Crystal & Space group & System & Theory & Mean interatomic distance between silicon and its 3 nearest neighbouring atoms [Å] \\
\hline
orthorhombic ordered LaPtSi$_{0.5}$Ge$_{0.5}$ & Imm2, No. 44 & 1 + 1 superlattice & DFT (r2SCAN) & 2.403 \\